Simulation summary

Within r2SCAN+rVV10 shifted to the HSE06 gap, C9H10Br2N2O3 (P-1) is found to have a refractive index at long wavelengths of 1.74, an electronic permittivity of 3.02, a refractive index at 589 nm of 1.78, a birefringence at long wavelengths of 0.294, a birefringence at 589 nm of 0.347 and a Abbe number of 23.
Within r2SCAN+rVV10, RbNaZnTe₂ (No. 15) is found to have an energy above hull of 35 meV/atom, a cohesive energy of 2.65 eV/atom, a density of 4.11 g/cm³ and a formation energy with spin-orbit coupling of -0.918 eV/atom.